Computed values

At the r2SCAN+rVV10 level, the (100) surface of YPd2Sb2 (P4/nmm) (4.5 Å film) shows a work function Φ of 4.09 eV.

According to LDA, a 2D slab of Bi1 Sb1 Sn1 Te4 (R3m) (thickness 1 layer) has an electron effective mass of 0.10 m₀.

At the PBE level, P_Sn in Ge4 Si1 Sn1 (P3m1) (substituted fraction x = 1/4) (remark: doubtful: it includes the strain energy of another functional's geometry) shows an energy of substitution of 0.21 eV.

According to optB88-vdW, a sheet of BiSbSeTe2 (R3m) (1 layer) (remark: doubtful) has an E_vac − E_CBM of 4.35 eV.

At the PBEsol level, the cubic Cs₂ZrI₆ (111) surface (film thickness 13.3 Å) shows a surface energy γ of 0.06 J/m^2.

According to HSE06@PBE, a (110) film of ZnO (about 10 Å thick, with Cd for the outermost Zn) has a computed bandgap energy of 1.79 eV.

According to rVV10, Si substituting for N in AgNO2 (Imm2) (1 in 8) has an energy of substitution of -2.93 eV.

At the PBEsol level, the Ge1 O4 Zn2 (110) surface (I4̄2d) (film thickness 12.6 Å) shows an ionization potential of 7.52 eV.